Computed values

crystal, symmetry, case, theory, remark, result
gaseous WOCl4(NHMe2), -, name: tetrachloro(dimethylamine)oxotungsten, binary-encounter-Bethe (BEB) theory on G0W0 levels//ωB97X-D3(BJ), not checked against measurements, total electron-impact ionization cross section at 100 eV 27.4 Å²; total electron-impact ionization cross section at 200 eV 21.6 Å²; total electron-impact ionization cross section at 500 eV 12.6 Å²; total electron-impact ionization cross section at 1000 eV 7.64 Å²
bare TiN(100), -, "surface N atom (bonded to 5 Ti, and to B of the adsorbate; level with the adsorbate-free surface's top heavy atom) beside intact adsorbed BH3, coverage 0.86 per nm²", r²SCAN+rVV10, -, shortest bond length N-Ti 2.15 Å; longest bond length N-Ti 2.20 Å; bond length N-B (to the adsorbate) 1.54 Å
cubic AlIn₃As₄, No. 215, "Sc atom occupying an Al lattice site (Sc_{Al}), ordered compound, μi set to the pure elements", r²SCAN+rVV10 with HSE06 band edges, not checked against measurements, formation energy with Fermi level in mid gap -0.79 eV; most stable charge with Fermi level in mid gap 0.00 e
m-HfO₂, -, "Nb atom occupying a Hf lattice site (Nb_{Hf}), charge 0, spin 1/2, about C1 symmetry, nucleus: O with 1 Nb at 2.16 Å and 3 Hf at 2.16 to 2.26 Å, 2.16 Å from the atom with the most spin", HSE06, -, principal ¹⁷O hyperfine value (smallest in size) 4.89 MHz; principal ¹⁷O hyperfine value (middle in size) 5.76 MHz; principal ¹⁷O hyperfine value (largest in size) -5.98 MHz; core-polarization part of the isotropic ¹⁷O hyperfine coupling 1.57 MHz
tetragonal TiBaO₃, No. 99, "tetragonal perovskite, pulled along [101] with every other stress component zero", r2SCAN, "in r2SCAN the structure is unstable, or nearly so, even before it's strained", true tensile stress (at 10% tensile strain) 8.14 GPa; true tensile stress (at 12.5% tensile strain) 8.97 GPa
"SiH2Cl2 adsorbed on fluorinated bixbyite In2O3(111), with 10.1 F per nm²", -, "coverage 0.56 per nm², reacted: split into SiH2FCl (with F from the surface, unbound) and Cl (on In), 1 Si-Cl bond opened", HSE06-D3//r²SCAN+rVV10, not checked against measurements; one of several forms of this termination; other products may be lower, reactive adsorption energy from the gas (negative if exothermic) -1.52 eV
clean (110) surface of InAs, -, "neutral C atom on As's site, surface cell area 1.57 nm²", r²SCAN+rVV10, -, mean length of the C atom's bonds to the host (in the top atomic layer) 2.18 Å; mean length of the C atom's bonds to the host (in the second atomic layer) 2.22 Å; mean length of the C atom's bonds to the host (in the third atomic layer) 2.23 Å; mean length of the C atom's bonds to the host (in the fourth atomic layer) 2.23 Å; mean length of the C atom's bonds to the host (in the sixth atomic layer) 2.23 Å
α-Ga2O3 (R-3c) with Ta on 6.25% of the Ga sites (2.6×10²¹ cm⁻³), -, "periodic array of neutral dopants, at the undoped r2SCAN lattice, no spin-orbit coupling", TASK on r²SCAN geometries, "the same calculation in HSE06 missed its lab check; dopant states pin the Fermi level, so the carrier count is an estimate", optical effective mass (undoped host with as many electrons in rigid bands) 0.340 m_e; unscreened plasma energy (undoped host with as many electrons in rigid bands) 1.03 eV